Calculated properties

r2SCAN gives Zn4SeTe3 [I-42m] a static relative permittivity of 10.4. r2SCAN predicts that Ga4CdP4S [R3m] has a static relative permittivity of 11.1. PBEsol gives HfLiNO [Pmmn] (remark: doubtful: two programs disagree under PBEsol) a static relative permittivity of 33.4. PBEsol predicts that CaSr2Sb2 [P-3m1] (remark: doubtful) has a static relative permittivity of 18.1. r2SCAN gives LaK2RbBr6 [R3] (+0.5% (0001) biaxial strain) a static relative permittivity of 5.3. PBEsol predicts that Tl2NaKO2 [Cm] has a static relative permittivity of 10.7. SG4 predicts that K3H2F [Immm] has a static relative permittivity of 7.7. PBEsol predicts that K2GeH6 [P-3m1] (lattice parameters set to K2SiH6 values) (remark: doubtful) has a static relative permittivity of 7.9. PBEsol predicts that Mg2CdZnO4 [P4mm] has a static relative permittivity of 24.2. PBEsol predicts that Pb4ZnS5 [I4] (remark: doubtful) has a static relative permittivity of 68.8. r2SCAN predicts that LiCd2AlSe4 [I-4] (at 8 GPa) has a static relative permittivity of 7.9. PBEsol predicts that Zn3Mg2Te5 [I-4m2] has a static relative permittivity of 10.0.